First-principles data

- borosilicate glass with an atomic ratio B:Si = 4:15 (modeled as Si30B8O72), one Ar atom, at the bottleneck of one cell, ring of 7 Si, 3 B and 10 O atoms, centered 2.34 Å from the nearest atom of the unperturbed glass, shortest contact Ar–B 2.71 Å: r2SCAN+rVV10 (remark: the glass is a bond-switching model) jump distance 5.0 Å, maximum net displacement of a glass atom in the jump over the barrier 0.2 Å, barrier height of that single hop above the higher of its two minima, at coarser numerical settings 0.50 eV, ETS − E(deeper site) for that single hop at coarser settings 0.68 eV
- Zn2SiO4 glass, reaction Zn-O + H2O → Zn-OH + H-O of one molecule with one Zn-O bond, at one 1.96 Å bond picked as typical, with the attacked Zn bonded to 4 O, and the leaving O to 1 Si and 2 Zn at angles of 113° and 121° to the bond, at the transition state: r2SCAN+rVV10 (remark: a learned potential made the glass; other bonds change too) net Bader charge of the zinc atom under attack 1.39 e, Bader effective charge of the departing O atom -1.50 e, Bader effective charge of the O atom originating from the molecule -1.31 e, atoms-in-molecules (AIM) net charge of the transferred hydrogen 0.65 e
- amorphous indium gallium zinc oxide with an atomic ratio of In:Ga:Zn = 1:1:4, O atom (bonded to 3 In and 1 Zn; 2.88 Å from the defect) at interstitial H (charge -1; as H on metal; nearest metals In at 1.8 Å, In at 2.0 Å, Zn at 3.0 Å, Zn at 3.0 Å and Zn at 3.2 Å): LAK on r2SCAN geometries (remark: such values missed their lab check; a learned potential made the glass; usually not the lowest form at this charge; includes a lasting rearrangement of the glass) ¹⁷O quadrupole coupling constant (C_Q) 2.20 MHz
- (La, Sc)-codoped Hf0.5Zr0.5O2 in the antipolar Pbca structure (3.12% and 3.12% cation substitution, respectively, with compensating vacancies at 1.56% of O sites), zero stress, one Hf15Zr15LaScO63 special quasirandom structure (SQS): r2SCAN+rVV10 cell volume normalized per cation site 33.53 Å³